Simulation summary

PBEsol on HSE06 geometries gives titanium replacing hafnium in orthorhombic HfO2 [Pca21, No. 29] (charge -1, spin 1/2, about C1 symmetry, nucleus: Hf with 7 O at 2.05 to 2.29 Å, 3.37 Å from the atom with the most spin) (remark: hardly checked against measurements for such a metal; the electron may be partly the host's own; the isotropic part lacks core polarization) a Hf-177 isotropic HFCC of 8.03 MHz and a dipolar ¹⁷⁷Hf hyperfine coupling constant T (A∥ = a_iso + 2T) of -0.28 MHz.